bare (100)-oriented germanium surface with asymmetric dimers in a primitive (2×2) pattern, Cl atom (bonded to Hf, and to Ge of the surface) of intact adsorbed HfCl4, adsorbed at a surface density of 0.78 × 10¹⁴ per cm²
functional: HSE06 ΔSCF on r²SCAN+rVV10 geometries
remark: not checked against measurements
core-level Cl 2p3/2 binding-energy shift (relative to Cl bonded to Hf in gaseous HfCl4): -2.09 eV

monoclinic hafnium oxide, hafnium-site gold, charge +2, spin 1/2, about C1 symmetry, nucleus: O with 1 Au at 2.07 Å and 3 Hf at 2.23 to 2.54 Å, 2.55 Å from the atom with the most spin
functional: r²SCAN on HSE06 geometries
quadrupole coupling eQVzz/h of ¹⁷O: -7.81 MHz
net spin on the atom (in its Voronoi cell): 0.063 electrons